Task: estimate the PBE result for hexagonal MnNi$_{6}$In$_{2}$Ge$_{4}$ (No. 191).
Answer: volume 14.3 Å³/atom